First-principles data

compound	space group	functional	remark	energy of mixing from Ti5W and Hf5W in the Cmmm structure [meV/atom]
WTi$_{2}$Hf$_{3}$	Cmmm, #65	HSE	doubtful: the cell and its end members may not have kept one structure	63.72